Calculated properties

DFT-HSE06 gives CrNb2O6 (C2/m, #12) a calculated band gap Eg of 2.40 eV.

r²SCAN+rVV10 predicts that In3NpCl7 (Cm, #8) has a calculated band gap Eg of 0.65 eV.

DFT-HSE06 predicts that NaNi(NO3)2 (R-3, #148) has a calculated band gap Eg of 0.00 eV.

DFT-HSE06 gives PbAl2O5 (Cmcm, #63) a calculated band gap Eg of 2.93 eV.

DFT-HSE06 gives La3CrTi3O12 (P1) a calculated band gap Eg of 3.21 eV.

DFT-HSE06 gives La2CrPt3As4 (P-4m2, #115) a calculated band gap Eg of 0.00 eV.

DFT-HSE06 gives FrK2Ag3Bi2 (R-3m, #166) a calculated band gap Eg of 1.37 eV.

DFT-HSE06 predicts that TaCl4 (C2/m, #12) has a calculated band gap Eg of 2.11 eV.

DFT-HSE06 predicts that Ca3AuIn3Si2 (P-62m, #189) has a calculated band gap Eg of 0.00 eV.

DFT-HSE06 gives Ca6P2NBr3 (C2/m) a calculated band gap Eg of 2.56 eV.

DFT-HSE06 predicts that double perovskite Ca2MnReO6 (P2_1/c, #14) has a calculated band gap Eg of 1.15 eV.

DFT-HSE06 gives α-NaNH2 a calculated band gap Eg of 3.32 eV.

DFT-r2SCAN predicts that Ti2WAl (P4/mmm) has a calculated band gap Eg of 0.00 eV.

DFT-HSE06 gives RbBBr4 (Pmn21) a calculated band gap Eg of 5.93 eV.

r²SCAN+rVV10 predicts that ScPSe3S (P-1) has a calculated band gap Eg of 1.42 eV.

DFT-HSE06 gives CaFeO(AsO4) (P212121) a calculated band gap Eg of 3.37 eV.

r²SCAN+rVV10 predicts that Rb2KAu3As2 (R-3m) has a calculated band gap Eg of 1.37 eV.

DFT-HSE06 predicts that NaAg2PS4 (I-42m, #121) has a calculated band gap Eg of 2.73 eV.

DFT-HSE06 predicts that RbAgCu2Br4 (I222, #23) has a calculated band gap Eg of 3.10 eV.

DFT-HSE06 predicts that Zr3Co4As4 (Pm) has a calculated band gap Eg of 0.00 eV.

DFT-HSE06 predicts that Rb2TlTaS4 (I-4, #82) has a calculated band gap Eg of 2.54 eV.

DFT-HSE06 predicts that Yb3Al5O12 (Ia-3d, #230) has a calculated band gap Eg of 5.05 eV.

DFT-HSE06 gives K2UNpS6 (P2_1/c, #14) a calculated band gap Eg of 1.45 eV.

DFT-HSE06 gives EuBrCl (Pnma, #62) a calculated band gap Eg of 3.25 eV.